PET-OMat-S (machine-learned potential) run on orthorhombic Ag4ZrY [Cmmm] finished: lowest zone-centre optic mode frequency (negative when imaginary) = 29.64 cm-1
HSE06 hybrid DFT run on rhombohedral Zn5S2SeTe2 [R3m], ε_[1-100] = +1%, uniaxial finished: lowest zone-centre optic mode frequency (negative when imaginary) = 34.92 cm-1
HSE06 hybrid DFT run on In3AlP2As2 [Amm2], +0.5% uniaxial strain along [001] finished: lowest zone-centre optic mode frequency (negative when imaginary) = 49.03 cm-1
PET-OMAD-S (machine-learned potential) run on hexagonal Nb4C2SiSn [P-6m2] finished: lowest zone-centre optic mode frequency (negative when imaginary) = 85.06 cm-1
r2SCAN meta-GGA run on tetragonal Ti4O5 [I4/m] (remark: doubtful) finished: lowest zone-centre optic mode frequency (negative when imaginary) = 40.56 cm-1
r2SCAN meta-GGA run on monoclinic Pb2Na2S3 [C2/m] finished: lowest zone-centre optic mode frequency (negative when imaginary) = 29.68 cm-1
optB88-vdW run on tetragonal PtRu [P4/mmm], sheared by +3.6% between the [100] and [001] axes finished: lowest zone-centre optic mode frequency (negative when imaginary) = 139.0 cm-1
r2SCAN meta-GGA run on L10 IrNb, ε_biax = +1.6% in the (110) plane finished: lowest zone-centre optic mode frequency (negative when imaginary) = 138.9 cm-1